Computed values

## a-Si3N4 slab terminated by NH2 (4.3 nm⁻²) and NH (4.3 nm⁻²), reaction [C5HF6O2]* + Mo(CO)6 → [C5HF6O2]Mo(CO)5* + CO at a full inhibitor layer of hexafluoroacetylacetone (enol) (bound by Hhfac + NH2* → C5HO2F6* + NH3; 1.7 per nm²), 1.16 nm² supercell
r2SCAN+rVV10 results
remark: not checked against measurements; its edge-sharing tetrahedra may be unusually reactive; one patch of a glass that a learned potential made; the slab has a lower form
apparent barrier (transition state vs. separated reactants): 1.11 eV
activation barrier from the adsorbed state: 1.64 eV
reaction energy to the adsorbed products, relative to the separated reactants: 0.63 eV
overall reaction energy, separated reactants to separated products: 0.78 eV

## gamma-InSe (R3m, no. 160), Ta interstitial
r2SCAN+rVV10 with HSE06 band edges results
remark: a lower state may be missing; spin-orbit coupling matters here, and is left out; less sure for a partly filled d or f shell; a charge may not be stable
(+2/+1) level relative to the valence band maximum: 0.87 eV
(+2/+1) level's depth below the conduction band minimum: 0.29 eV
(+1/0) level relative to the valence band maximum: 0.91 eV
(+1/0) level's depth below the conduction band minimum: 0.24 eV
(0/-1) level relative to the valence band maximum: 0.95 eV
(0/-1) level's depth below the conduction band minimum: 0.21 eV

## bare Rh(111), surface Rh atom (bonded to 9 Rh, and to Ga of the adsorbate; level with the adsorbate-free surface's top heavy atom; one of 2 alike) beside reacted GaMe3 (split into CH3Ga (on Rh) and 2 × CH3 (on Rh)), coverage 1.01 per nm²
PBEsol ΔSCF on r2SCAN+rVV10 geometries results
remark: its lab check passed, but had no case like this; other products may be lower
BE(Rh 3d5/2) relative to the Fermi edge with single-line experimental calibration: 306.78 eV
Rh 3d5/2 CLS relative to the substrate component: -0.43 eV

## amorphous In-Zn-O with In:Zn = 1:1, In atom (bonded to 6 O at 2.09 to 2.38 Å), no defects, quench #2
LAK on r2SCAN geometries results
remark: such values missed their lab check, which had only other elements; a learned potential made the glass
¹¹⁵In nuclear quadrupole coupling constant (C_Q): 130 MHz

## a 4-atom Co cluster on TiN(111), with a full layer of NH in the places of the next N, lowest flat-lying form
r2SCAN+rVV10 results
remark: an idealized termination
closest Co···Co contact within the cluster: 2.46 angstrom
nearest-neighbour distance to surface N: 1.86 angstrom
cluster net charge from Bader analysis: 1.80 e
net Hirshfeld spin moment of the cluster: 1.9 μB
E_adh (vs. isolated cluster at its as-adsorbed geometry, positive if bound): 7.86 eV

## reaction Al(N(CH3)2)2(EtCp)* → Al(N(CH3)2)2* + (EtCp)* on Al/Co-terminated CoAl(110)
RPBE//rev-vdW-DF2 results
energy barrier for the surface reaction from the adsorbed initial state: 0.11 eV
transition-state energy relative to the gas-phase reactant: -0.54 eV

## low-density non-crystalline InGaZnO4 (mass density 5.24 g/cm³), In atom (bonded to 4 O at 2.04 to 2.12 Å), no defects, quench #1
LAK on r2SCAN geometries results
remark: such values missed their lab check, which had only other elements; a learned potential made the glass
¹¹⁵In nuclear quadrupole coupling constant (C_Q): -223 MHz

## wurtzite AlN with In on 12.5% of the cation sites and La on 12.5% of the cation sites, stress-free, one quasi-random Al36In6La6N48 cell, single domain
LDA results
remark: the same calculation in r2SCAN+rVV10 missed its lab check
piezo coefficient d33: 8.9 pm/V
piezo coefficient d31: -4.0 pm/V
piezo coefficient d15: -7.6 pm/V
d33,f (clamped film, along c): 5.85 pm/V

## CHCHCHCH adsorbate on Mo(110)
rev-vdW-DF2 results
net adsorbate charge (Bader partitioning of the electron density): -1.55 e
work function shift on adsorption at 1 adsorbate per 1.12 nm²: -0.45 eV
highest-frequency harmonic mode of the adsorbate: 3036 1/cm

## Si(100)-(2×1) passivated with one H per dimer atom (two per dimer), etch step (*Si)2(*SiH)SiH + H2(g) → (*Si)(*SiH)SiH2 + *SiH (H2 breaking the Si-Si back bond), 1.18 nm² surface cell
r2SCAN+rVV10 results
Si-H distance at the transition state (a bond that the reaction forms, shorter of two): 1.67 Å
Si-H distance at the transition state (a bond that the reaction forms, longer of two): 1.75 Å
H-H distance at the transition state, a bond that the reaction breaks: 1.26 angstrom
Si-Si distance at the transition state, a bond that the reaction breaks: 2.71 angstrom
ν_imag of the transition state (lower bound): 1142 1/cm

## aqueous-phase scission of the silicon–oxygen bond in Si(OH)3-OSi(OH)F2 (a molecular model for SiO2) by HF, 3 additional explicit H₂O, etchant at 1 mol L⁻¹, associative reaction path
PBE0-D3(BJ)/SMD//B3LYP-D4 results
remark: this method missed its lab check
Gibbs free energy of activation ΔG‡ at 25 °C for the greatest climb from the reactants or any previously reached minimum: 37.0 kJ/mol
common logarithm of the transition-state theory (TST) rate per bond per second in 1 molar etchant at 25 °C: 6.3

## the aqueous cleavage of the Ga-O bond of Ga(OH)2(H2O)-OIn(OH)2(H2O) (a cluster model of an oxide of In, Ga, Zn or Sn, such as IGZO or ITO) by HCl, 3 further explicit waters, etchant at 1 mol/L, its parts already together, a path on which the metal first binds the new group
ωB97M-V/C-PCM//B3LYP-D4 results
remark: this method missed its lab check; in ωB97M-V/SMD it lies below a neighboring minimum, so is no barrier from that side; includes the metal's uptake of water; the metal may hold too few waters; forms with a further bridge, which can be much lower, were left out
ΔG(isolated reactants → transition state 2) for cleavage of the Ga–O bond at 25 °C: -86.4 kJ/mol

## the product complex of the gas-phase ligand exchange Si(CH3)4 + AlH3 → SiH(CH3)3 + AlH2(CH3), singlet
PBE0-D3(BJ)//ωB97X-D3(BJ) results
remark: not checked against measurements
enthalpy minus the summed enthalpies of the isolated reactants, all at 298 K: -40.3 kJ/mol

## amorphous In-Ga-Zn oxide (In:Ga:Zn = 2:1:1), In atom (bonded to 5 O and 1 H; to 5 O without the defect; 1.82 Å from the defect) at an O vacancy holding one H (charge +1; as H on metal; the missing O was bonded to 1 In, 1 Ga and 2 Zn; nearest metals In at 1.9 Å, Zn at 2.0 Å, Zn at 2.1 Å, Ga at 2.2 Å and Ga at 3.6 Å)
HSE06 on r2SCAN geometries results
remark: such values missed their lab check, which had only other elements; a learned potential made the glass
¹¹⁵In nuclear quadrupole coupling constant (C_Q): -312 MHz

## Ti at the Cu(111)/β-Si3N4(0001) coincidence interface, one impurity atom per 0.50 nm², near-coincidence match of 9:1 surface cells, in-plane rotation 0°, misfit accommodated by straining Si3N4 -0.3% and -0.3%
r2SCAN results
remark: not checked against measurements; an idealized interface, with no sites tried inside the Si3N4
E_seg,min (from a bulk Cu substitutional site, negative if bound): -0.85 eV

## Ir (Fm-3m), free-standing 2.31 nm thick (100) film, 12 atomic layers, 300 K, current along [001]
RPBE on rescaled r2SCAN geometries results
remark: not checked against measurements
ballistic Landauer conductance per unit width at μ − E_F = -0.2 eV: 48.5 G₀/nm
ballistic Landauer conductance per unit width at μ − E_F = -0.1 eV: 47.8 G₀/nm
ballistic Landauer conductance per unit width at μ − E_F = +0.1 eV: 51.1 G₀/nm
ballistic Landauer conductance per unit width at μ − E_F = +0.2 eV: 51.7 G₀/nm

## alpha-quartz O2Si, missing Si atom neighboring a H interstitial, charge -1, C1 symmetry, local vibrational mode: the highest of 3, mainly a stretch of O-H
r2SCAN results
remark: may depend on the cell's size and k-points
mode kinetic energy fraction on the defect H: 0.87
fraction of the mode's kinetic energy on one O atom 1.06 Å from the defect H atom: 0.11
tilt of the defect H atom's oscillation direction away from the c-axis: 81 degrees

## slab of Ge(110) whose top-layer atoms are each capped with one H, etch step (*Ge)(*GeH)2GeH + HCl(g) → (*Ge)(*GeH)GeHCl + *GeH2 (HCl breaking the Ge-Ge chain bond), 1.36 nm² surface cell
transition-state theory on HSE06-D3(BJ)//r2SCAN+rVV10 results
remark: r2SCAN+rVV10 missed its lab check on barriers
log10 of the forward rate per vacant site (s⁻¹) from the gas at a reactant partial pressure of 1 Torr and 25 °C: -27.6
log10 of the forward rate per vacant site (s⁻¹) from the gas at a reactant partial pressure of 1 Torr and 250 °C: -14.3
log10 of the forward rate per vacant site (s⁻¹) from the gas at a reactant partial pressure of 1 Torr and 600 °C: -7.0
log10 of the rate constant in s⁻¹ for passage from the adsorbed state through the TS at 25 °C: -21.3
log10 of the rate constant in s⁻¹ for passage from the adsorbed state through the TS at 250 °C: -6.9

## neon–gallium neutral-atom pair in isolation, pair energy minus the sum of the isolated-atom energies, lowest state found
scalar-relativistic CCSD(T) results
remark: not checked against measurements
interaction potential at an internuclear distance of 0.15 Å: 10392.2 eV
interaction potential at an internuclear distance of 0.2 Å: 5947.2 eV
interaction potential at an internuclear distance of 0.25 Å: 3799.7 eV
interaction potential at an internuclear distance of 0.3 Å: 2512.7 eV
interaction potential at an internuclear distance of 0.35 Å: 1693.4 eV
interaction potential at an internuclear distance of 0.4 Å: 1177.2 eV

## gas-phase reaction ZnEt → Zn + Et
a collision-limit estimate on ωB97M-V//PBE0-D3(BJ) results
remark: not checked against measurements
upper limit of log10 k∞ (k∞ in s⁻¹) at 200 °C: 11.1
upper limit of log10 k∞ (k∞ in s⁻¹) at 300 °C: 11.9
upper limit of log10 k∞ (k∞ in s⁻¹) at 400 °C: 12.5

## an adlayer of CH on Si-terminated MnP-type RhSi(011) (axes b < a < c), 1.58 nm² cell
r2SCAN+rVV10//rev-vdW-DF2 results
remark: not checked against measurements; the surface itself rearranges
average formation energy per adsorbate at a coverage of 2.5 nm⁻², relative to gas-phase CH4 and H2: 2.00 eV
average formation energy per adsorbate at a coverage of 5.1 nm⁻², relative to gas-phase CH4 and H2: 1.98 eV
average formation energy per adsorbate at a coverage of 7.6 nm⁻², relative to gas-phase CH4 and H2: 2.00 eV
average formation energy per adsorbate at a coverage of 10.1 nm⁻², relative to gas-phase CH4 and H2: 2.08 eV
average formation energy per adsorbate at a coverage of 10.7 nm⁻², relative to gas-phase CH4 and H2: 2.11 eV
average formation energy per adsorbate at a coverage of 11.4 nm⁻², relative to gas-phase CH4 and H2: 2.16 eV

## Al(C2H5)3/θ-CuAl2(001) (Al termination, C2H5 precoverage 6.2 nm⁻²), surface cell area 1.46 nm²
rev-vdW-DF2 results
remark: a rough estimate, and no saddle; the path's top lies elsewhere
barrier to passage of the molecule through the surface layer, measured from the gas phase: 1.09 eV

## NH on clean α-Al2O3(0001), adsorbed as the whole molecule, 0.73 per square nanometre
RPBE-D3//r2SCAN+rVV10 results
remark: not checked against measurements
adsorption energy E_ads (negative = exothermic): -1.67 eV

## polar orthorhombic (Pca21) Hf0.5Zr0.5O2 with N on 1.56% of the anion sites and F on 1.56% of the anion sites, no applied stress, one SQS realization with cell contents Hf16Zr16O62NF
r2SCAN+rVV10 results
average Born effective charge of Hf: 5.23 e
average Born effective charge of Zr: 5.31 e
average Born effective charge of O: -2.64 e
average Born effective charge of N: -3.18 e
average Born effective charge of F: -1.61 e